formula & space group & functional & result \\
\hline
Rh3SnB & P4/mbm & r2SCAN meta-GGA & states at the Fermi level per eV per atom of its element (Rh 4d) 0.26; states at the Fermi level per eV per atom of its element (Sn 5s) 0.001; states at the Fermi level per eV per atom of its element (Sn 5p) 0.027; states at the Fermi level per eV per atom of its element (B 2p) 0.010 \\
ScAlSi & Cmcm & r2SCAN meta-GGA & plasma frequency 4.14 eV; rms Fermi velocity 6.07 ×10⁵ m/s; resistivity times mean free path 18.8 ×10⁻¹⁶ Ω m²; lowest plasma frequency 3.22 eV; highest plasma frequency 4.75 eV; resistivity times mean free path along best axis 13.3 ×10⁻¹⁶ Ω m² \\
V$_{3}$FeRh$_{4}$ & Pmc2$_{1}$ & r2SCAN meta-GGA & computed band gap 0.00 eV \\
LaCo$_{9}$Si$_{4}$ & I4/mcm & r2SCAN meta-GGA & magnetic moment 0.72 μB per atom \\